r2SCAN shifted to the HSE06 gap predicts that δ-yttrium disilicate (Pnma) has a long-wavelength refractive index of 1.72, an optical dielectric constant of 2.97, a real refractive index (589 nm) of 1.74, an optical anisotropy Δn in the long-wavelength limit of 0.010, a birefringence at 589 nm of 0.011 and an Abbe's number of 64. Experiment gives Y2Si2O7 (phase not stated) a refractive index of 1.744 (at 589 nm, greatest principal value). r2SCAN meta-GGA gives Ba2Pt2Ga (C2/c) an ωp of 1.87 eV, a root mean square (RMS) electron velocity on the Fermi surface of 4.16 ×10⁵ m/s, a ρ0λ product of 64.1 ×10⁻¹⁶ Ω m², a lowest plasma frequency ωp of 1.46 eV, an ωp,max of 2.28 eV and a ρλ product along the best axis of 45.0 ×10⁻¹⁶ Ω m². r2SCAN meta-GGA gives LaAu5Ge2 (Immm) a La 5d contribution to N(EF) in states per eV per La atom of 0.58, a La 4f contribution to N(EF) in states per eV per La atom of 0.10, an Au 5d contribution to N(EF) in states per eV per Au atom of 0.097, a Ge 4s contribution to N(EF) in states per eV per Ge atom of 0.053 and a Ge 4p contribution to N(EF) in states per eV per Ge atom of 0.40. r2SCAN meta-GGA gives V2WMo (F-43m) an average Bader volume of V of 11.0 Å3, an average Bader volume of W of 19.0 Å3 and an average Bader volume of Mo of 16.9 Å3. r2SCAN meta-GGA gives Zr3AuP (Cmcm) a σ_abs/V for a small spherical nanoparticle in water at λ = 400–700 nm of 20 μm²/μm³ and a σ_abs/V for a small spherical nanoparticle in water at λ = 700–1350 nm of 4.5 μm²/μm³. r2SCAN+rVV10 shifted to the HSE06 gap gives CsRb3Br4 (Cmmm) a photon energy at which the direct absorption coefficient reaches 1 μm⁻¹ of 5.52 eV, a computed absorption onset relative to the band gap of 0.02 eV, a photon energy at which the direct absorption coefficient reaches 10 μm⁻¹ of 6.34 eV, an α_dir(589 nm) of 0.00 per μm and a maximum theoretical PV efficiency for a 0.5-micrometer-thick absorber (direct absorption only) of 0.0 %. r2SCAN meta-GGA gives Pd6Au2BP (R-3) a Pd 4d contribution to N(EF) in states per eV per Pd atom of 0.24, an Au 5d contribution to N(EF) in states per eV per Au atom of 0.084, a B 2p contribution to N(EF) in states per eV per B atom of 0.21 and a P 3p contribution to N(EF) in states per eV per P atom of 0.41. r2SCAN+U+rVV10 predicts that Tl2GaTiCl6 (P-1) has a spin splitting between the valence band edges of 0.63 eV and an E_CBM(opposite spin) − E_CBM of 0.64 eV. r2SCAN meta-GGA predicts that Ti4WIr3 (P4/mmm) has an ε2^inter(0.5 eV) of 53, an ε2^inter(0.75 eV) of 46, an ε2^inter(1 eV) of 38, an ε2^inter(1.25 eV) of 36, an ε2^inter(1.5 eV) of 35 and an ε2^inter(2 eV) of 23. r2SCAN meta-GGA predicts that the 121Sb Mössbauer spectrum of SrRuSbO6 (P312) has an isomer shift at Sb nuclei (InSb standard) of 7.20 mm/s, an eQV_zz(Sb) of -1.93 mm/s, a principal component of the electric field gradient at the antimony site of 4.40 ×10²¹ V/m² and an asymmetry parameter of the electric field gradient at Sb of 0.07. r2SCAN+rVV10 gives Cs4ScNp3S8 (R-3m) a principal component of the electric field gradient at the scandium site of 0.46 ×10²¹ V/m², an asymmetry parameter of the electric field gradient at Sc of 0.00, a magnitude of the Sc quadrupole coupling constant of 2.43 MHz and a max. NQR freq. (Sc) of 0.520 MHz. r2SCAN meta-GGA predicts that Bi2ZnF8 (C2/m) has a nearest-neighbour Zn–F distance of 1.97 Å and a nearest-neighbour Bi–F distance of 2.13 Å.